DFT results

Q: What does r2SCAN+rVV10 give for an unsupported (001) nanosheet comprising 6 cationic layers of orthorhombic Pca21-Hf0.5Zr0.5O2 (polar axis along c, alternating Hf/Zr layers, 3 F⁻ added to the positive face and 3 F substituted for O on the negative face per 1×2 cell (53 Å²)) (remark: not checked against measurements; includes the effect of the field from its faces' net charge; it may have no barrier to the lower form; only metastable)?
A: The excess stress per surface in the direction of the 5.04 Å cell edge (positive values tensile) is 1.80 N/m, the excess stress per surface transverse to the 5.04 Å cell edge (positive values tensile) is 0.72 N/m and the magnitude of the shear component of the excess stress per face along the 5.04 Å axis is 1.58 N/m.

Q: What does r2SCAN+rVV10 give for a free-standing (001) film of 4 cation layers cut from tetragonal (P42/nmc) HfO2 (indexed on a 3.6 × 3.6 × 5.2 Å cell, with 2 H2O taken up on each face per 25 Å² cell) (remark: not checked against measurements; the film left that phase as it relaxed, and what it became depends on the search)?
A: The excess stress per surface in the direction of the 5.04 Å cell edge (positive values tensile) is -0.82 N/m, the excess stress per surface transverse to the 5.04 Å cell edge (positive values tensile) is 1.64 N/m and the magnitude of the shear component of the excess stress per face along the 5.04 Å axis is 1.34 N/m.